Task: estimate the HSE06 result for Be2ZnN2 (I4/mmm).
Answer: E_f -0.7 eV atom⁻¹

Task: estimate the r²SCAN result for V3BC (Cmcm).
Answer: magnetic moment 0.0 Bohr magnetons per atom

Q: What does r²SCAN give for discandium carbide (R-3m)?
A: The maximum magnetic moment on an individual atom is 0.02 Bohr magnetons, the saturation magnetisation μ_0M_s is 0.04 T, the absolute DOS spin polarization at E_F is 37 % and the energy by which FM order is favored over the best competing order is 2 meV per magnetic atom.

Task: estimate the r²SCAN+rVV10 result for GdMgAu (P-62m).
Answer: ρ_calc 9.20 g/cc, energy above the convex hull of competing phases -49 meV atom⁻¹, cohesion energy 3.98 eV atom⁻¹ and total DOS at the Fermi energy 0.70 per eV per atom

Q: What does r²SCAN give for Sn2Au2TiLi (P-4m2) (non-spin-polarized)?
A: The atomic volume is 21 Å³ per atom.

Q: What does PBEsol+U+V give for GaCuKF6 (P-421m) (element: Cu)?
A: The average Hubbard interaction ⟨U⟩ by the linear-response (LR) method is 9.10 eV, the mean extended Hubbard parameter V for metal–ligand pairs (linear response) is 1.17 eV and the d-state share of the valence band edge calculated with PBEsol+U+V is 2 %.

Task: estimate the r²SCAN result for YF3 (Cmcm).
Answer: E_f -4.5 eV atom⁻¹
Experimentally, YF3 (Pnma) has a formation enthalpy of -1718.8 kJ/mol (298 K).

Task: estimate the r²SCAN+U+rVV10 result for TcWBr6 (P-31m).
Answer: calculated minimum direct band gap 0.39 eV